## tetragonal BaPtZn (P4/nmm, No. 129), compare: structure
BEEF-vdW against the same structure results
energy in BEEF-vdW above the lower structure in its try's report: 67 meV per atom